Calculated properties

GGA-PBEsol gives WO3 (tungsten(VI) oxide) in P-42_1m (+0.75% biaxial strain in the (001) plane) a softest optical mode frequency at q = 0 (negative if unstable) of 43.13 1/cm.
EV93 predicts that BIn4P5 in I-4m2 (remark: doubtful) has an electron effective mass m* of 0.34 m₀.
r²SCAN+D3(BJ) gives Re2S2Se4W in Cm an average Re-site bond length (6 nearest neighbors) of 2.470 Å.
r²SCAN predicts that GaAl2NP2 in Imm2 (at 3 GPa) has a theoretical minimum direct band gap of 0.932 eV.